PBEsol run on Ga2AlP2As (P3m1), (11-20) surface, 3.9 Å film finished: valence band maximum below the vacuum level = 5.61 eV